crystal	symmetry	system	functional	remark	result
individual Cu adatom on a one-atom-thick Ni overlayer lattice-matched to its Cu(111) substrate	-	-	RPBE	the same calculation in r2SCAN+rVV10 missed its lab check on metal adatoms; the added element's arrangement is assumed	energy change on adsorbing an isolated atom on the surface (negative if bound) -2.546 eV
alpha-quartz SiO2	P3_221	hydrogen at an interstitial site neighboring a substitutional arsenic impurity at the silicon site, μ_tot(q = +1) = 1 μB, μ_tot(q = 0) = 0 μB, q = 0 in a metastable atomic configuration	HSE06 + one-dimensional multiphonon theory	one charge is never the lowest (negative U); depends on where the coupling is taken; such values missed their lab check badly, and real capture can be far faster	hole capture cross-section σp at 300 K via direct multiphonon emission, defect charge q = 0 before capture 6.8e-16 cm²; hole capture cross-section σp at 150 K via direct multiphonon emission, defect charge q = 0 before capture 6.5e-16 cm²; hole capture cross-section σp at 450 K via direct multiphonon emission, defect charge q = 0 before capture 7.7e-16 cm²; hole trapping coefficient at 300 K via direct multiphonon emission, trap charge state 0 prior to capture 3.8e-09 cm³/s; activation energy of the hole capture cross section near 300 K for charge state 0 0.01 eV
the gas-phase reaction TaI5 → TaI4 + I	-	-	r2SCAN-D4//PBE0-D3(BJ)	-	bond strength as the dissociation enthalpy at T = 298 K 184.7 kJ/mol
aqueous ring-opening hydrolysis of Si(OH)2NH(SiH2NH)2 (a cluster representing silicon nitride) via H3PO4-assisted Si–N cleavage at Si(OH)2-NH	-	3 extra explicit H2O, [etchant] = 1 M, associative pathway	ωB97M-V/SMD//B3LYP-D4	this method missed its lab check; ωB97M-V's Si-N barriers are far below those from measured etch rates	maximum Gibbs energy rise from the reactants or any minimum to a later transition state at 25 °C 40.1 kJ/mol; per-bond log10 TST rate (rate in s⁻¹) for 1 M etchant at T = 25 °C 5.8; log_10 of the per-bond second-order Eyring rate constant (M⁻¹ s⁻¹) at 25 °C in the dilute limit 5.8
reactant complex of the gas-phase ligand exchange ScCp2Cl + AlH3 → ScHCp2 + AlH2Cl	-	multiplicity: singlet	ωB97X-D3(BJ)	-	S − ΣS(free reactants) at 298 K, 1 bar -165.9 J/(mol K); Sc···Al separation in the additional bonding contact between the reactants 2.94 angstrom; MBO of the extra Sc–Al bond between the two reactants 0.23; C···Al separation in the additional bonding contact between the reactants 2.25 angstrom; MBO of the extra C–Al bond between the two reactants 0.39; sum of Hirshfeld charges on the atoms of the first reactant 0.09 e
pseudomorphic Ni film on Ir(100)	-	-	PBEsol	the same calculation in r2SCAN+rVV10 missed its lab check on wetting	energy change per atom on transferring metal from its unstrained bulk to monolayer 1 (negative when it wets) -0.33 eV; energy change per atom on transferring metal from its unstrained bulk to monolayer 2 0.24 eV; energy change per atom on transferring metal from its unstrained bulk to monolayer 3 0.06 eV; change in surface free energy from the first ML at 0 K, with the metal chemical potential set to the bulk metal -0.72 J/m^2; energy released per atom on forming the first monolayer from free gas-phase atoms (positive if exothermic) 5.79 eV; subsurface burial energy of the first monolayer, per atom (negative if burial is favored) 0.53 eV
Si_ad on Hf/Si-terminated Hf2Si(211) (CuAl2 prototype)	-	unreconstructed surface, lowest-energy termination	PBEsol	not checked against measurements; this ideal face wouldn't be stable in equilibrium	effective formation energy (stoichiometric bulk reference, 300 °C) 0.09 eV
Rh	Fm-3m	platinum substitutional	r2SCAN + defect scattering theory	spin-orbit coupling would change it	Δρ0/c in the dilute limit 0.171 μΩ cm per at.%
interstitial Ge in a-SiCN:H with 39 at.% H	-	charge state q = 0, lowest-energy site per supercell, averaged over supercells	r2SCAN+rVV10 on r2SCAN geometries	not checked against measurements; the glass is a bond-switching model	insertion energy relative to bulk Ge 1.10 eV; formation energy with μ_Ge set to the energy of an isolated Ge atom -2.96 eV
electron-induced loss of a singly charged chlorine cation from gas-phase TaHCl3 leaving neutral TaHCl2 and 2 free electrons	-	-	r2SCAN-D4//ωB97X-D3(BJ)	not checked against measurements	minimum energy thermochemically required for the reaction at 0 K 17.70 eV
CF2O/Ir(111)	-	-	rev-vdW-DF2	this method missed its lab check	surface binding energy of the adsorbate, Eb (negative if bound) -0.48 eV; formation energy w.r.t. H2O(g) + CH4(g) + HF(g) + H2(g) 2.28 eV
clean (0001) facet of Ru	-	reaction Hf(OtBu)4 → Hf(OtBu)3* + OtBu* (Hf(OtBu)4 = tetrakis(tert-butoxo)hafnium) at a full inhibitor layer of 3-hexyne (bound by hexyne → C6H9* + ½ H2; 3.2 per nm²), 1.57 nm² periodic slab, gas held at 10 Pa	transition-state theory on optB88-vdW//r2SCAN+rVV10	not checked against measurements; from a constrained structure, not a true saddle; the inhibitors move aside, over an unknown barrier; with estimated vibrations	decadic logarithm of the rate coefficient in s⁻¹ for reaction out of the adsorbed state at 250 °C -39.9